First-principles data

Pt at the bcc Mo Σ9 (114)[1$\bar{1}$0] symmetric tilt GB, one solute atom per 0.84 nm² by r2SCAN meta-GGA (remark: this method missed its lab check) => E$_{seg}$ at the most favorable segregation site, relative to a substitutional site in bulk Mo (negative if bound) -1.40 eV